DFT results

[GGA-PBE] MnFe2Ni2 [I4mm]: volume = 10.8 Å³/atom
[CHGNet 0.3.0 (machine-learned potential)] CuSbTe2 [R3m], at 4 gigapascals: volume = 25.7 Å³/atom
[SevenNet-0 (machine-learned potential)] Ce2CoZrO6 [Fm-3m]: volume = 13.0 Å³/atom
[SevenNet-l3i5+D3(BJ) (machine-learned potential)] BiSb3Te6 [R3m], +0.5% strain applied along the [1-100] axis: volume = 32.0 Å³/atom
[GGA-PBE] DyV6P6 [P6/mmm]: volume = 13.9 Å³/atom
[r²SCAN] TiV2 [Fd-3m]: volume = 14.9 Å³/atom
[PET-MAD-S 1.6 (machine-learned potential)] Zr3SiO8 [P2/m], at 10 gigapascals: volume = 11.1 Å³/atom
[GGA-PBE] AlInO3 [R3c]: volume = 10.5 Å³/atom
[PBE+D3(BJ)] InAl2P3 [P3m1], at 2 GPa: volume = 21.4 Å³/atom
[optB88-vdW] ordered CoGa0.5Al0.5 [P4/mmm], +0.8% isotropic strain within the (100) plane: volume = 11.9 Å³/atom
[GGA-PBEsol] Zr8CN3 [C222], at 4 GPa: volume = 15.9 Å³/atom
[GGA-PBE] CuZr [Cm]: volume = 17.6 Å³/atom
[PBE+U] Gd2Ti6Fe8Ge3 [R-3m]: volume = 15.2 Å³/atom
[GGA-PBE] PtPdSi2 [Cc]: volume = 15.2 Å³/atom
[GFN1-xTB (tight binding)] ordered MoS1.5Se0.5 [P3m1], +0.5% strain applied along the [11-20] axis (remark: doubtful: it relaxed to a cell whose proportions differ from the given one's by over 8%): volume = 18.5 Å³/atom
[rev-vdW-DF2] SnNbTe4 [P-6m2]: volume = 29.0 Å³/atom